DFT results

* ZrOTe (P4/nmm, no. 129): r2SCAN+D4 B_0 51 GPa
* HfAu2Zn (Fm-3m, no. 225): DFT (r2SCAN) B_0 154 GPa
* InGaAl2O6 (Cm): r2SCAN+rVV10 B_0 175 GPa
* La4Ge2Sb (I-42d, no. 122): DFT (r2SCAN) B_0 52 GPa
* Ca8Fe5Al3O20 (P1, no. 1): r2SCAN+U B_0 144 GPa
* Cr2UO6 (P-31m): DFT (r2SCAN) B_0 221 GPa
* YCu4P2 (P4_2/mnm, no. 136): DFT (r2SCAN) B_0 132 GPa
* A15 Nb3Si: DFT (LDA) B_0 202 GPa
* HfTi5C3 (C2/m, no. 12): DFT (r2SCAN) B_0 190 GPa
* Sc5Rh4Ag (P4/mmm, no. 123): DFT (r2SCAN) B_0 130 GPa
* MgZnO2 (I41/amd): DFT (r2SCAN) B_0 179 GPa
* Cu8PdB8C31N32 (P1, no. 1): DFT (r2SCAN) B_0 58 GPa